DFT results

monoclinic hafnium oxide, F–Sc complex (F_O–Sc_Hf), charge -1, spin 1/2, on the O site with 3 Hf at a mean 2.08 Å, about C1 symmetry, nucleus: Hf with 7 O at 2.04 to 2.26 Å, 5.67 Å from the atom with the most spin by hybrid DFT (HSE06) (remark: hardly checked against measurements for such a metal; the orbital term is left out, and may be large; the isotropic part lacks core polarization) => ¹⁷⁷Hf Fermi contact hyperfine interaction 17.8 MHz, ¹⁷⁷Hf anisotropic hyperfine parameter b (A∥ = a + 2b) -0.44 MHz